DFT results

At the HSE06 level, a regular C-C bond plus S near the SiO2-on-4H-SiC interface, polar faces, model 4 (1.1 Å deep in 4H-SiC, interface 1, Si-face (0001) 4H-SiC/SiO2) (remark: one site in one model) shows a M_tot (spin) for charge state -2 of 0.00 μ_B, a d_min of the S atom (bond to C, q = -2) of 1.792 Å and an intrinsic atomic orbital (IAO) partial charge of S in charge state -2 of -0.32 e.